According to DFT (LDA), a perovskite (BaTiO$_{3}$)_8 cell with 1 O missing and Zn occupying 1 of the Ti positions (lowest arrangement found, stress-free, space group Cm, pseudocubic axes a ≤ b ≤ c, single domain at 0 K and fixed strain) (remark: the same calculation in r2SCAN+rVV10 missed its lab check; seems to include a switch that may be irreversible; the cell is polar, so this may be a frozen ferroelectric's response) has a dielectric constant along b between fields of ±1 MV/cm of 159, an induced polarization along b at 1 MV/cm (stiffer sense) of 8.00 μC cm⁻², an energy storage density at 1 MV/cm along b, in the stiffer direction of 3.30 J/cm³, a change in polarization on applying 1 MV/cm along the softer of the ±b directions of 20.00 μC cm⁻² and a b-axis energy storage density (ESD) at 1 MV/cm in the softer sense of 3.08 J/cm³.

According to DFT (LDA), perovskite BaZrO3 with 1 Bi for Ba and 1 Na for Ba in 8 formula units (lowest arrangement found, stress-free, space group Pm, pseudocubic axes a ≤ b ≤ c, single domain at 0 K and fixed strain) (remark: not checked against measurements; the cell is polar, so this may be a frozen ferroelectric's response) has a dielectric constant along b between fields of ±1 MV/cm of 48.5, an induced polarization along b at 1 MV/cm (stiffer sense) of 4.05 μC cm⁻², an energy storage density at 1 MV/cm along b, in the stiffer direction of 2.01 J/cm³, a change in polarization on applying 1 MV/cm along the softer of the ±b directions of 4.36 μC cm⁻² and a b-axis energy storage density (ESD) at 1 MV/cm in the softer sense of 2.23 J/cm³.

At the DFT-PBEsol level, (Bi, Sc) co-substituted perovskite SrTiO$_{3}$ (4 Bi on Sr sites and 4 Sc on Ti sites per 8 formula units) (one quasi-random cell, stress-free, space group Cc, pseudocubic axes a ≤ b ≤ c, single domain at 0 K and fixed strain) (remark: the same calculation in r2SCAN+rVV10 missed its lab check; the cell is polar, so this may be a frozen ferroelectric's response; omits the quantum motion that keeps real SrTiO3 non-polar) shows a large-signal ε$_{r}$ (E ∥ a, ±1 MV/cm) of 54.0, a P(1 MV/cm) − P(0) along a in the stiffer sense of 4.59 μC cm⁻², an ESD at 1 MV/cm along a (stiffer bias polarity) of 2.28 J/cm³, an induced polarization along the a axis at 1 MV/cm for the softer field polarity of 4.79 μC cm⁻² and an a-axis stored energy density U at 1 MV/cm for the softer polarity of 2.43 J/cm³.

According to r2SCAN+rVV10 with PBEsol's Born charges and ε∞, Be-doped rock-salt ZnO (4 Be replacing Zn in 16 formula units) (one quasi-random cell, stress-free, space group P1, pseudocubic axes a ≤ b ≤ c, single domain at 0 K and fixed strain) (remark: not checked against measurements; the rock-salt cell is probably only metastable; the rock-salt cell is far from its ideal form; functionals give different forms of the rock-salt cell) has a relative permittivity ε$_{r}$ in the c direction from the D–E chord between ±1 MV/cm of 35.3, a P$_{ind}$ (1 MV/cm, c axis, stiffer polarity) of 2.45 μC cm⁻², a stored energy per unit volume at 1 MV/cm applied along c in the stiffer sense of 1.09 J/cm³, an induced polarization P$_{ind}$ at E = 1 MV/cm (along c, softer polarity) of 3.62 μC cm⁻² and an electrostatic energy density stored under a field of 1 MV/cm applied in the softer sense of the c axis of 1.78 J/cm³.